Calculations on magnetoplumbite-type SrFe12O19 with revPBE+D3 (remark: D3 may have made this false) yield a ΔHf of -1.34 eV per atom.